[r2SCAN] CaNb2O6 (calcium niobium oxide) (C2/m), (001) surface, outermost layer half a plane of Ca, subsurface O: calculated surface band gap = 4.18 eV
[r2SCAN] Eu2SiN3 (Cmce), (010) surface, outermost layer Eu, subsurface N: surface formation energy = 1.0 J m⁻²
[r2SCAN with HSE06 band edges] Ga2SiSe (I-42d), Si_Se center: E(0/-1) - E_VBM = 0.23 eV, E_CBM - E(0/-1) = 1.53 eV, E(-1/-2) - E_VBM = 0.53 eV, E_CBM - E(-1/-2) = 1.22 eV
[r2SCAN+rVV10 with HSE06 band edges] rocksalt LaP (Fm-3m), Y_La center, in the growth environment that most promotes this defect: defect formation enthalpy with the Fermi energy at midgap = 0.21 eV